Computed values

DFT-PBEsol predicts that the (100) face of tetragonal PdIr<sub>2</sub>Si<sub>2</sub> in P4/mbm, tetragonal (17.5-Å-thick slab) has a vacuum work function of 5.09 eV.